Calculated properties

crystal, space group, case, theory, result
orthorhombic Zr2Zn3Ga, Fmmm, -, r²SCAN, cell volume per atom 17 Å^3/atom
NiIrGa, C2/m, -, r²SCAN, energy cost of the most favourable interchange of two atoms of different species 0.25 eV
Y4Hf4N7F, R3m, no spin, r²SCAN, heat of formation -2.0 eV per atom
La2NiGaSi2, Imm2, -, r²SCAN, magnetization M 0.0 μ_B/atom